Calculated properties

Within r2SCAN + spin-orbit coupling, electrons in Na2BaSi2O6 in P21 is found to have an absolute Seebeck coefficient S(T = 900 K) at doping level N = 1e+18 cm⁻³ of -536 μV K⁻¹, an absolute Seebeck coefficient S(T = 900 K) at doping level N = 1e+19 cm⁻³ of -339 μV K⁻¹ and an absolute Seebeck coefficient S(T = 900 K) at doping level N = 1e+20 cm⁻³ of -156 μV K⁻¹.

Within r2SCAN + spin-orbit coupling, holes in SiSeS in P21/c is found to have an absolute Seebeck coefficient S(T = 900 K) at doping level N = 1e+18 cm⁻³ of 829 μV K⁻¹, an absolute Seebeck coefficient S(T = 900 K) at doping level N = 1e+19 cm⁻³ of 630 μV K⁻¹, an absolute Seebeck coefficient S(T = 900 K) at doping level N = 1e+20 cm⁻³ of 432 μV K⁻¹ and an absolute Seebeck coefficient S(T = 900 K) at doping level N = 1e+21 cm⁻³ of 232 μV K⁻¹.

Hole transport in SrBr<sub>2</sub>·H<sub>2</sub>O in Pnma, No. 62 was studied in HSE06 + spin-orbit coupling, where its absolute Seebeck coefficient S(T = 900 K) at doping level N = 1e+18 cm⁻³ equals 721 μV K⁻¹, its absolute Seebeck coefficient S(T = 900 K) at doping level N = 1e+19 cm⁻³ equals 523 μV K⁻¹, its absolute Seebeck coefficient S(T = 900 K) at doping level N = 1e+20 cm⁻³ equals 328 μV K⁻¹ and its absolute Seebeck coefficient S(T = 900 K) at doping level N = 1e+21 cm⁻³ equals 153 μV K⁻¹.

Hole transport in Sn<sub>4</sub>SeS<sub>3</sub> in Pm, No. 6 was studied in HSE06 + spin-orbit coupling, where its absolute Seebeck coefficient S(T = 900 K) at doping level N = 1e+18 cm⁻³ equals 548 μV K⁻¹, its absolute Seebeck coefficient S(T = 900 K) at doping level N = 1e+19 cm⁻³ equals 385 μV K⁻¹, its absolute Seebeck coefficient S(T = 900 K) at doping level N = 1e+20 cm⁻³ equals 192 μV K⁻¹ and its absolute Seebeck coefficient S(T = 900 K) at doping level N = 1e+21 cm⁻³ equals 90 μV K⁻¹.